Crystal & Symmetry & Theory & Mean distance from Ni to its 5 nearest neighbours [Å] \\
\hline
Cs4CuNi3As4 & P1 & r2SCAN meta-GGA & 2.365 \\